Calculated properties

r2SCAN+rVV10 gives a neutral Mo vacancy (V_Mo) in bcc molybdenum (32-atom host supercell, chemical potentials taken from the elemental phases) (remark: doubtful) an energy of formation of 3.17 eV. Measurements on Mo (Im-3m) find a vacancy formation energy of 3.2 eV (monovacancy formation enthalpy, quenching).
DFT (PBEsol) predicts that a neutral Ni-on-Be antisite in Be4NiSi (F-43m) (24-atom cell, from the pure elements) has an energy of formation of -1.65 eV.
PET-OMat-S (machine-learned potential) predicts that neutral interstitial Si (Si_i) in hexagonal diamond elemental silicon (P63/mmc) (36-atom host supercell, chemical potentials taken from the elemental phases) has an energy of formation of 3.10 eV.
MACE-MPA-0 (machine-learned potential) predicts that a neutral Se vacancy in pyrite-type ZnSe2 (Pa-3) (24-atom cell, Zn-rich) has an energy of formation of 0.18 eV.
r2SCAN+D3(BJ) predicts that a neutral Si monovacancy (V_Si) in Li2Si (R-3m) (24-atom supercell, Si-rich conditions) (remark: doubtful: it includes the strain energy of another functional's geometry) has an energy of formation of 1.34 eV.
rev-vdW-DF2 gives neutral interstitial Zr (Zr_i) in ZrSSe (C2/m) (36-atom host supercell, chemical potentials taken from the elemental phases) an energy of formation of -1.86 eV.
RPBE gives a neutral Ti monovacancy (V_Ti) in Ti2MnCo (Fm-3m) (32-atom host supercell, chemical potentials taken from the elemental phases) (remark: doubtful: it includes the strain energy of another functional's geometry) an energy of formation of 3.20 eV.
DFT (PBEsol) gives a neutral H interstitial in PdPTe (Cm) (24-atom cell, from the pure elements) (remark: doubtful: it includes the strain energy of another functional's geometry) an energy of formation of 0.30 eV.